DFT results

Calculations on polar orthorhombic HfO2 (space group 29) with cation-site Ag at 6.25% and compensating O vacancies on 4.69% of the O sublattice (stress-free, one quasi-random Hf30Ag2O61 cell) with HSE06 (remark: not checked against measurements) yield a mean optical dielectric constant of 4.38. With PBEsol, we obtain for holmium-doped Hf0.5Zr0.5O2, monoclinic P21/c polymorph, 18.8% cation-site substitution, 4.69% of O sites vacant as compensation (stress-free, one quasi-random Hf13Zr13Ho6O61 cell) (remark: not checked against measurements) a mean optical dielectric constant of 4.89. With LDA, we obtain for yttrium and vanadium co-doped HfO2, monoclinic P21/c polymorph, 9.38% and 9.38% of cation sites respectively (stress-free, one quasi-random Hf26Y3V3O64 cell) (remark: not checked against measurements) a mean optical dielectric constant of 5.42. Calculations on HfO2:(Sr,Mo) in the polar Pca2₁ phase, on 3.12% and 3.12% of cation sites respectively (stress-free, one quasi-random Hf30SrMoO64 cell) with r2SCAN (remark: not checked against measurements) yield a mean optical dielectric constant of 4.81. With PBEsol, we obtain for Si-doped polar orthorhombic Hf0.25Zr0.75O2 (Pca2₁) with Si on 3.12% of cation sites (stress-free, one quasi-random Zr24Hf7SiO64 cell) (remark: not checked against measurements) a mean optical dielectric constant of 5.38. With LDA, we obtain for Ce-doped monoclinic ZrO2 (P21/c, 12.5% of cation sites) with the dopants successively filling adjacent cation planes perpendicular to the a axis of the polar phase (stress-free, Zr28Ce4O64 cell) (remark: not checked against measurements) a mean optical dielectric constant of 5.59. Calculations on HfO2:(Y,W) in the polar Pca2₁ phase, on 6.25% and 3.12% of cation sites respectively (stress-free, one quasi-random Hf29Y2WO64 cell) with LDA (remark: not checked against measurements) yield a mean optical dielectric constant of 5.21. With r2SCAN, we obtain for monoclinic ZrO2 of space group P21/c doped with Y at a 3.12% cation-site fraction and Cl at a 1.56% anion-site fraction (stress-free, one quasi-random Zr31YO63Cl cell) (remark: not checked against measurements) a mean optical dielectric constant of 4.87. Calculations on monoclinic (P21/c) Hf0.5Zr0.5O2 with La on 6.25% of the cation sites, Gd on 6.25% of the cation sites and compensating vacancies on 3.12% of the O sites (stress-free, one quasi-random Hf14Zr14La2Gd2O62 cell) with r²SCAN+rVV10 (remark: not checked against measurements) yield a mean optical dielectric constant of 4.67. With r²SCAN+rVV10, we obtain for monoclinic HfO2 of space group P21/c doped with La at a 3.12% cation-site fraction and H at a 1.56% anion-site fraction (stress-free, one quasi-random Hf31LaO63H cell) (remark: not checked against measurements) a mean optical dielectric constant of 4.59. With LDA, we obtain for scandium and molybdenum co-doped Hf0.5Zr0.5O2, monoclinic P21/c polymorph, 12.5% and 6.25% of cation sites respectively (stress-free, one quasi-random Hf13Zr13Sc4Mo2O64 cell) (remark: not checked against measurements) a mean optical dielectric constant of 5.46. With PBEsol, we obtain for monoclinic HfO2 of space group P21/c doped with La at a 12.5% cation-site fraction and F at a 6.25% anion-site fraction (stress-free, one quasi-random Hf28La4O60F4 cell) (remark: not checked against measurements) a mean optical dielectric constant of 4.77.